monoclinic HfZrTe₂O₈ (space group P2₁, monoclinic) by r2SCAN+D4 → density ρ 7.16 g/cm^3, E_hull (compound itself excluded from the hull) 19 meV atom⁻¹
orthorhombic LaRh₂B₂ (space group Fddd, orthorhombic) by r2SCAN → density ρ 8.06 g/cm^3, E_hull (compound itself excluded from the hull) -9 meV atom⁻¹, E_coh 6.20 eV/atom, DOS(E_F) 0.38 per eV per atom